Computed values

At the PET-OMat-S (machine-learned potential) level, InGa4P2Sb3 [R3m, No. 160] (remark: without LO-TO splitting) shows a maximum zone-center phonon frequency (no LO-TO splitting) of 332 cm-1.